When the Au solute atom at the (111) surface of Ni (Fm-3m) (unreconstructed, with the A step (close-packed, with a square microfacet), on the vicinal (557) surface with terraces 12.0 Å wide, one Au per 7.3 Å of step, with Au as an adatom on the terrace, in an fcc hollow) is calculated with GGA-PBEsol, the vertical distance above the unrelaxed terrace plane is 1.99 Å and the closest Au-Ni contact is 2.49 Å.

We ran GGA-PBEsol on the Al solute atom at the (100) surface of Cu (Fm-3m) (unreconstructed, with the step along [011], on the vicinal (9 -1 1) surface with terraces 11.4 Å wide, one Al per 7.6 Å of step, with Al in place of a top-layer Cu atom in the terrace's middle) and found that its vertical distance above the unrelaxed terrace plane is 0.05 Å and its closest Al-Cu contact is 2.51 Å.

When atomic chlorine adsorbed on the (0001) surface of Ru (P63/mmc) (unreconstructed, with the B step (close-packed, with a triangular microfacet), on the vicinal (01-19) surface with terraces 10.5 Å wide on average, between A and B steps in turn, one Cl per 8.1 Å of step, with Cl in the terrace's middle, in an fcc hollow, bonded to 3 Ru of the terrace) is calculated with GGA-PBEsol, the vertical distance above the unrelaxed terrace plane is 1.83 Å and the closest Cl-Ru contact is 2.43 Å.

We ran GGA-PBEsol on the In solute atom at the (110) surface of Mo (Im-3m) (unreconstructed, with the step along [1-11], on the vicinal (5 4 -1) surface with terraces 11.5 Å wide, one In per 8.1 Å of step, with In as an adatom on the terrace) and found that its vertical distance above the unrelaxed terrace plane is 2.19 Å and its closest In-Mo contact is 2.78 Å.